Compound, System, Theory, Remark, Length of the shortest cobalt–cobalt bond [Å], Largest bond length d(Co–Co) [Å], Co–C bond length to the adsorbate [Å]
pristine cobalt (0001) substrate, "surface Co atom (bonded to 9 Co, and to C of the adsorbate; 0.1 Å above the adsorbate-free surface's top heavy atom; one of 3 alike) beside the adsorbed product of the step InMe3 → InMe2* + Me*, adsorbate coverage of 1.19 per nm²", r2SCAN+rVV10, the product may have lower forms, 2.43, 2.49, 2.16